Simulation summary

Within PBEsol, the (11-20) surface of Al2O3 in R-3 (4.8 Å film) is found to have a mean distance to the nearest neighbour of 1.756 Å, a distance between the film's outermost nuclei of 4.107 Å and a shortest distance between two atoms of 1.698 Å.
Within PBE+D3(BJ), a sheet of GeSSe in P2/m (3 layers) is found to have a mean distance to the nearest neighbour of 2.473 Å, a height between the outermost atoms of 14.85 Å and a mean spacing of the layers of 5.883 Å.
Within r2SCAN, the (11-20) surface of In2PAs in R-3m (3.9 Å film) is found to have a mean distance to the nearest neighbour of 2.543 Å, a distance between the film's outermost nuclei of 2.458 Å and a shortest distance between two atoms of 2.521 Å.
Within PBEsol, the (100) facet of tetragonal WRuO4 in P-42_1m, tetragonal (d_slab = 4.8 Å) is found to have a mean distance to the nearest neighbour of 1.868 Å, a distance between the film's outermost nuclei of 4.230 Å and a shortest distance between two atoms of 1.815 Å.